LaPt2Zn2 (P4/mmm); DFT (r2SCAN); lattice constant a: 4.158 Å; unit-cell edge length c: 5.667 Å; mass density: 11.18 g cm⁻³; average distance from each atom to its closest neighbor: 2.692 Å
Sr2CuO3 (Immm), -1.2% biaxial strain in the (001) plane; DFT-PBEsol (remark: without LO-TO splitting); highest phonon wavenumber at q = 0 (without LO–TO splitting): 562 cm-1
Hf2SnS2Se4 (P3m1), biaxially strained by -1.5% in the (0001) plane; rVV10; strain energy: 4.899 meV atom⁻¹; avg. in-plane stress (+ = tension): -2.131 GPa
HfSe3 (P2_1/m), uniaxial strain ∥ [010]: +0.75%; r²SCAN+D3(BJ); atomic volume: 23.7 Å3/atom